Calculated properties

The W vacancy (V_W) in 2H-WS₂ (P6₃/mmc) (net spin 1 μB at charge -1 and 2 μB at charge -2) was studied in HSE06 hybrid DFT (remark: the spin is unsure; an unsure charge correction), where its mass-weighted displacement ΔQ between charge states -1 and -2 equals 1.18 amu^½ Å and its peak atomic displacement for the -1/-2 charge-state pair equals 0.04 Å. Within DFT (PBEsol), the band of the O-H stretch of weakly hydrogen-bonded OH2 bonded to Y (one mode per cell) at the reacting site after the step Y-O-H* + HfCl4 → Y-O-HfCl3* + HCl (earlier: YCp3 binds at O-H and loses Cp as CpH, then H2O replaces the grafted group's Cp with OH, releasing CpH (twice)) on hydroxylated α-cristobalite SiO₂(101) (single silanols, 4.9 OH/nm²) (1.6 nm² cell) (remark: another conformer than in r2SCAN+rVV10; one OH had gained or lost an atom beforehand, which the equation doesn't show; the product may have lower forms) is found to have an avg. bond length (stretching bonds) of 0.979 Å. Within optB88-vdW//rev-vdW-DF2, the elementary step SiH₃N(CH₃)₂* → SiH₂N(CH₃)₂* + H* on the Co/Si-terminated CoSi(100) surface precovered by 2.6 acac nm⁻² (1.56 nm² cell, acac: acetylacetonate) (remark: the same calculation in rev-vdW-DF2 missed its lab check on clean surfaces' barriers; it may split as it lands) is found to have an activation energy from the adsorbed reactant of 0.23 eV. Within LAK on r²SCAN geometries, Si₃Ge in the P-4m2 structure with 6.25% substitution of Ge by Cd (7.5×10²⁰ cm⁻³) (ordered alloy, periodic array of neutral dopants, at the undoped r2SCAN lattice, no spin-orbit coupling) (remark: not checked against measurements; its carriers are neither clearly free nor bound) is found to have a height of the conduction valley at 0.33 of the Γ-to-Z distance above the conduction band minimum in the pristine host of 0.156 eV and a doping-induced change in the energy of the electron valley at 0.33 along the Γ→Z line above the conduction band edge of -0.026 eV. Within HSE06 on r²SCAN geometries, an O atom (bonded to 3 In and 1 Ga; 3.10 Å from the defect) at an O vacancy with one H 2.5 Å away (charge -1; as H on metal; the missing O was bonded to 4 In; the metals nearest to the vacant site are In at 1.9 Å, In at 2.0 Å, In at 2.5 Å, In at 2.7 Å and Ga at 3.6 Å) in amorphous InGaZnO4 of low density (5.53 g/cm³) (remark: such values missed their lab check; a learned potential made the glass; metals trap two of the electrons, and in HSE06 such forms are almost never as stable as charge +1; includes a lasting rearrangement of the glass; the sign means little, as η is near 1) is found to have a ¹⁷O quadrupole coupling constant (C_Q) of -2.19 MHz. A Ga atom (bonded to 5 O; 2.72 Å from the defect) at an O vacancy with one H 2.1 Å away (charge -1; as H on metal; the missing O was bonded to 2 Ga and 1 Zn; the metals nearest to the vacant site are Ga at 1.6 Å, Zn at 1.9 Å, Ga at 1.9 Å, Ga at 2.7 Å and Zn at 3.4 Å) in non-crystalline In–Ga–Zn oxide with [In]:[Ga]:[Zn] = 2:1:1 was studied in r2SCAN meta-GGA (remark: not checked against measurements; a learned potential made the glass; it may ionize in a larger cell; metals trap two of the electrons, and in HSE06 such forms are almost never as stable as charge +1; without the cell's charged background, about 0.2 eV higher per unit of positive charge; with the core hole its sign may differ), where its Ga 1s XPS binding energy shift (initial-state approximation) referenced to the mean of all Ga sites in the defect-free film equals 0.01 eV and its initial-state gallium 1s core-electron binding energy minus that of the same atom without the defect equals 0.46 eV. the gas-phase ion-pair formation e⁻ + NbF4(OtBu) → NbF3(OtBu)⁺ + F⁻ + e⁻ was studied in r²SCAN-D4//ωB97X-D3(BJ) (remark: not checked against measurements), where its Eth (thermochemical, 0 K) equals 8.85 eV. Within r2SCAN meta-GGA, the vacancy–F complex (V_Ge–Fᵢ) in alpha-Ge (at the measured lattice, charge +1, Cs symmetry, atom: the defect's F, with 1 Ge as neighbours) (remark: a nearby empty level may soften the modes too much; the cell may be too small; may depend on the cell's size and k-points) is found to have a single-atom spring constant k_max along the stiffest direction with all other atoms clamped of 13.2 eV/Å², an on-site force constant along the intermediate principal axis (all other atoms fixed) of 1.13 eV/Å² and a lowest eigenvalue of the single-atom Hessian (all other atoms frozen) of 0.86 eV/Å². Within RPBE//rev-vdW-DF2, Ir(CH2CHCHCH2)Cp adsorbed on Ir(111) precovered with 1.9 (Cp) per nm² (1.61 nm² cell) (remark: the same calculation in rev-vdW-DF2 missed its lab check on clean surfaces; the layer has a lower arrangement that the search missed) is found to have a formation energy (against Ir(CH2CHCHCH2)Cp(g)) of 0.48 eV. an adsorbed Cl monomer on the clean (0001) surface of beta-Si₃N₄ was studied in DFT (PBEsol) (remark: not checked against measurements; the adatom is metastable, as it's lower once it enters or rearranges the surface; the surface is metastable, as it has a lower form), where its adatom binding energy relative to the free atom (negative = bound) equals -3.291 eV. A surface In atom (bonded to 5 O, and to F of the adsorbate; 1.0 Å below the adsorbate-free surface's top heavy atom; one of 2 alike) beside intact adsorbed MoF6 on uncovered (111) face of In₂O₃ in its bixbyite form (coverage 0.56 per nm²) was studied in r²SCAN ΔSCF on r²SCAN+rVV10 geometries (remark: its lab check passed, but had no case like this; partly dissociated, with a bond stretched by over 18%; its calibration, in a metal, may not carry over; at best metastable, as a reacted form is lower; a bond of the surface opens), where its In 3d5/2 binding energy (referenced to the vacuum level of the adsorbate-free surface, calibrated to one measured line) equals 449.50 eV. Within B2GP-PLYP-D3(BJ)//ωB97X-D3(BJ), the gas-phase dissociative ionization e⁻ + Ni(OH)(dmap) → Ni(dmap) + OH⁺ + 2 e⁻ (dmap: 1-dimethylamino-2-propoxo) (remark: not checked against measurements; spin-contaminated; an electronic state is unsure) is found to have an Eth (thermochemical, 0 K) of 17.73 eV.